With r²SCAN+rVV10//rev-vdW-DF2, we obtain for W(CH3)2 on Si-terminated tetragonal WSi2(112) (remark: the same calculation in rev-vdW-DF2 missed its lab check; some starts fell apart, so it may be short-lived) a formation energy E_f with respect to solid tungsten and gaseous CH4 and H2 of 0.96 eV. With optB88-vdW//rev-vdW-DF2, we obtain for CH3C(O)NCH on Ir(111) (remark: the same calculation in rev-vdW-DF2 missed its lab check) a formation energy (gas-phase reference states: CH4, NH3, H2O, H2) of 3.09 eV. Calculations on AlH3F on Ru(0001) with RPBE//rev-vdW-DF2 (remark: the same calculation in rev-vdW-DF2 missed its lab check) yield a formation energy E_f with respect to solid aluminum and gaseous HF and H2 of -3.84 eV. With RPBE//rev-vdW-DF2, we obtain for CH3CH(O)CH2NCH2 adsorbed on δ-Ni2Si(100) (b < a < c setting) with Ni termination (remark: the same calculation in rev-vdW-DF2 missed its lab check) a formation energy (gas-phase reference states: CH4, NH3, H2O, H2) of 4.92 eV. With rev-vdW-DF2, we obtain for Mo(N(CH3)2)2 adsorbed on Si-terminated hexagonal MoSi2(10-11) (remark: this method missed its lab check) a formation energy w.r.t. Mo(s) + CH4(g) + NH3(g) + H2(g) of 2.48 eV. Calculations on one added water molecule (whole or as two hydroxyls) in amorphous In-Zn oxide (In:Zn = 1:2) (at a site beside a void where it rests at charge 0 as two hydroxyls, with O bonded to Zn at 1.96 Å, Zn at 1.99 Å, In at 2.21 Å, and O bonded to Zn at 1.95 Å, Zn at 2.11 Å, Fermi level at the conduction band minimum, against water vapour) with DD-PBE0 (remark: a learned potential made the glass; not checked against measurements, and a related check on crystals missed; without dispersion; one site in one model) yield a formation energy at charge 0 of -0.68 eV. With rev-vdW-DF2, we obtain for cyclic C(CH2CH3)(O)CHCHCHCHCH adsorbed on the Mo(110) surface (remark: this method missed its lab check) an E_f [CH4(g)/H2O(g)/H2(g) reference] of 4.84 eV. With DFT-r2SCAN, we obtain for interstitial H near the interface of amorphous SiO2 on amorphous InGaZnO4 (1.9 Å into the amorphous InGaZnO4 from interface 2, bonded to 1 O at charge +1, bonded to 1 Zn at charge -1, Fermi level at the VBM of amorphous InGaZnO4, against H2 molecules) (remark: one site in one model; the H stays a proton, with its electrons on the stack's own atoms; not checked against measurements) a formation energy of the defect with charge q = 0 of 0.91 eV. With RPBE//rev-vdW-DF2, we obtain for adsorbed Ta(HBr)(NH2)Br2 on ε-TaN(10-11) (N termination) (remark: the same calculation in rev-vdW-DF2 missed its lab check; some starts fell apart, so it may be short-lived) a formation energy w.r.t. Ta(s) + HBr(g) + NH3(g) + H2(g) of -3.80 eV. Calculations on COOH adsorbed on Mo/N-terminated β-Mo2N(001) with RPBE//rev-vdW-DF2 (remark: the same calculation in rev-vdW-DF2 missed its lab check) yield an E_f [H2O(g)/CH4(g)/H2(g) reference] of 1.47 eV. With r²SCAN+rVV10//rev-vdW-DF2, we obtain for Al(CH3)2Cl2 on the Al/Co-terminated (110) surface of CoAl (remark: the same calculation in rev-vdW-DF2 missed its lab check; a bond is so stretched that an adsorbate may be little more than its pieces; a pose with a barely broken bond is lower; some starts fell apart, so it may be short-lived; the slab's lower magnetic state isn't used) a formation energy w.r.t. Al(s) + CH4(g) + HCl(g) + H2(g) of -3.40 eV. With rev-vdW-DF2, we obtain for Ta(CH3C(CH2)(CH3)N)(N(CH3)2)3 adsorbed on Si-terminated TaSi2(10-12) (remark: this method missed its lab check) a formation energy w.r.t. Ta(s) + CH4(g) + NH3(g) + H2(g) of 5.51 eV. Calculations on interstitial O in amorphous In-Ga oxide (In:Ga = 1:2) (at a site where it rests at charge 0 as a peroxide ion, with O bonded to Ga at 2.01 Å, Ga at 2.10 Å, In at 2.45 Å, and O bonded to Ga at 1.94 Å, In at 2.33 Å, Fermi level at the conduction band minimum, against ½O2) with DD-PBE0 (remark: a learned potential made the glass; not checked against measurements, and a related check on crystals missed; a single hole may be bound too weakly; one site in one model) yield a formation energy at charge -1 of -0.19 eV. Calculations on Cl interstitial in amorphous In-Ga-Zn-O (In:Ga:Zn = 4:1:1) (mean over sites, EF = Ec, versus ½Cl2) with HISS (remark: a learned potential made the glass; not checked against measurements) yield a formation energy at charge -1 of -0.99 eV. With rev-vdW-DF2, we obtain for Ti(HF)(NH)F adsorbed on N/Ti-terminated TiN(100) (remark: this method missed its lab check; some starts fell apart, so it may be short-lived) a formation energy w.r.t. Ti(s) + HF(g) + NH3(g) + H2(g) of -2.92 eV. With RPBE//rev-vdW-DF2, we obtain for Ti(CH3)Cp2 adsorbed on Al-terminated Al3Ti(110) (remark: the same calculation in rev-vdW-DF2 missed its lab check) a formation energy E_f with respect to solid titanium and gaseous CH4 and H2 of 12.81 eV.